Calculated properties

| Crystal | Space group | Case | Functional | Remark | Result | measured |
|---|---|---|---|---|---|---|
| ordered Ge0.5Si3Sn0.5C3 | R3m | - | PBEsol | - | average volume per atom 12.2 Å3/atom | - |
| Ag1 C1 Sc2 Sn1 | P4/mmm | - | r2SCAN | - | E_f -0.41 eV per atom | - |
| Ag2 As2 Ca1 Li2 | R-3m | - | PBEsol | - | average volume per atom 18.2 Å3/atom | - |
| ordered Sn0.2Si0.8C | P3m1 | - | r2SCAN | - | m_e* 0.36 m_0 | - |
| C8H8O2S2 | P-1 | - | r2SCAN | doubtful | hole effective mass (harmonic mean over directions) 3.243 m_0 | - |
| Cs1 Mg1 Na1 Pb1 | Ama2 | - | r2SCAN | - | maximum first-shell bond length around lead 2.831 Å | - |
| Ge1 Li1 Na1 O6 Te1 | R3 | -2% biaxial strain in the (0001) plane | r2SCAN | - | E_strained − E_unstrained 10.81 meV atom⁻¹; ⟨σ_∥⟩ (tension positive) -7.546 GPa | - |
| Mg2 O6 Sb1 Y1 | R3 | - | HSE06 | - | m_e* 0.43 m_0 | - |
| Ag1 As1 Sc2 Se2 | I-4m2 | on the lattice of AgIn2AsSe2 | r2SCAN | - | ⟨d_NN⟩ 2.613 Å; mean bond length between the Sc site and its 4 nearest neighbours 2.619 Å | - |
| In1 Pt2 Y2 | P4/mbm | +3% biaxial strain in the (001) plane | r2SCAN | - | (001) out-of-plane strain -2.724 % | - |
| Cu1 La1 O3 | Ama2 | - | SevenNet-l3i5 (machine-learned potential) | - | bulk modulus 112 GPa | - |
| ordered PbSe0.5S1.5 | Pma2 | - | HSE06 | - | energy relative to the ordered Fmm2 structure -0.551 meV atom⁻¹ | - |
| Al1 In5 P4 Sb2 | Cm | - | r2SCAN | - | unit-cell edge length a 22.26 Å; lattice parameter b 4.285 Å; lattice parameter c 7.404 Å; D_calc 4.827 g/cm3; ⟨d_NN⟩ 2.546 Å; ∠(a, c) of the conventional cell 109.3 ° | - |
| ordered Zr0.6Hf0.4S1.4Se0.6 | P3m1 | - | HSE06+D3(BJ) | - | calculated minimum vertical band gap 1.456 eV | - |
| Fe5NiPt6 | Immm | - | r2SCAN | not the ground state | average DOS within approximately ±0.4 eV of the Fermi level 0.573 states/eV per atom; spin polarization P close to the Fermi level -51.09 %; max. atomic spin moment m_s 3.405 Bohr magnetons | - |
| Ge1 La1 Mn2 Si1 | I4mm | spins alternating (001) planes | mBEEF | doubtful: it includes the strain energy of another functional's geometry | energy relative to the FM-initialized state -9.84 meV per Mn atom | - |
| gallium(III) sulfide (Ga2S3) | Cm | +1.6% uniaxial strain along [001], other dimensions held | LDA | - | calculated minimum vertical band gap 1.152 eV | unstrained Ga2S3 (Cc): band gap 2.8 eV |
| As1 F1 S3 | Pc | - | HSE06+D3 | - | D_calc 2.486 g/cm3; ⟨d_NN⟩ 1.902 Å; unit-cell edge length a 6.005 Å; lattice parameter b 6.576 Å; lattice parameter c 7.519 Å; ∠(a, c) of the conventional cell 121.2 ° | - |
| Ag1 H5 Mg2 | Cmcm | - | r2SCAN+D3(BJ) | - | E_f -0.04 eV per atom | - |
| C6 V1 Zr5 | C2/m | - | PBEsol | - | optical reflectivity at a wavelength of 589 nm 46.98 %; RI at 193 nm 1.907 | - |
| SrWF6 | C2/m | - | PET-MAD-S 1.6 (machine-learned potential) | doubtful: it relaxed to a cell whose proportions differ from the given one's by over 8%; without LO-TO splitting | highest phonon wavenumber at q = 0 (without LO–TO splitting) 693 1/cm | - |
| Y2W | I4/mmm | at 4 GPa | SevenNet-0 (machine-learned potential) | without LO-TO splitting | highest phonon wavenumber at q = 0 (without LO–TO splitting) 179 1/cm | - |
| Cu3Sn4 | P-3m1 | - | PBEsol | - | E_f 0.00 eV per atom | - |
| AuCu3-type YPt3 | - | - | LDA | - | average DOS within approximately ±0.2 eV of the Fermi level 0.698 states/eV per atom; average Fermi velocity 4.141 10⁵ m/s | - |